Calculated properties

When Mg₂AuAlTe₄ (No. 121) is calculated with DFT (r2SCAN), the lowest zone-centre optic mode frequency (negative when imaginary) is 27.65 1/cm.

We ran DFT (r2SCAN) on Cd₃Be₅S₄Se₄ (No. 156) (16 GPa) and found that its orientationally averaged effective hole mass (harmonic average) is 0.411 m_0.

When Li₂AgAsI₆ (No. 148) (2 GPa) is calculated with DFT (r2SCAN), the orientationally averaged effective hole mass (harmonic average) is 0.533 m_0.

We ran AM05 on NbNi₂Al (No. 123) (remark: doubtful) and found that its Fermi velocity averaged over the Fermi surface is 4.400 10⁵ m/s.